Computed values

LuMnSi (Pnma)
functional: r²SCAN, from the optical spectrum
Drude plasma frequency: 2.07 eV

ScHfZr4Ge4 (P4/m)
functional: r²SCAN, from the optical spectrum
Drude plasma frequency: 2.60 eV

PrPtSb (P63mc)
functional: r²SCAN, from the optical spectrum
Drude plasma frequency: 2.25 eV

Cu7Ge (Fm-3m)
functional: r²SCAN, from the optical spectrum
Drude plasma frequency: 6.26 eV

tetragonal Hf4MnZn3 (P4/mmm, #123)
functional: r²SCAN, from the optical spectrum
Drude plasma frequency: 2.68 eV

ZrSn2 (Fddd)
functional: r²SCAN+rVV10, from the optical spectrum
Drude plasma frequency: 4.73 eV

trigonal Mo2C (P-31m, #162)
functional: r²SCAN+rVV10, from the optical spectrum
Drude plasma frequency: 4.70 eV

Pd3Pt2 (I4/mmm)
functional: r²SCAN, from the optical spectrum
Drude plasma frequency: 6.93 eV

monoclinic ZrTiC (C2/m, #12)
functional: r²SCAN, from the optical spectrum
Drude plasma frequency: 3.35 eV

monoclinic Ba4Nb25O40 (P2/m, #10)
functional: r²SCAN, from the optical spectrum
Drude plasma frequency: 1.89 eV

Ti3NbAl2 (P-3m1)
functional: r²SCAN+rVV10, from the optical spectrum
Drude plasma frequency: 2.91 eV

V4BeC2 (Cmcm)
functional: r²SCAN, from the optical spectrum
Drude plasma frequency: 2.64 eV